Calculated properties

low-density non-crystalline InGaZnO<sub>4</sub> (mass density 5.53 g/cm³), O atom (neighbours Ga at 1.85 Å (which has 4 O), Ga at 1.90 Å (4 O), In at 2.16 Å (6 O)), defect-free, melt-quenched sample 2 | HSE06 ΔSCF on r2SCAN geometries (remark: not checked against measurements; a learned potential made the glass) | O 1s chemical shift in binding energy, referenced to the average of all O sites in the defect-free film: 0.47 eV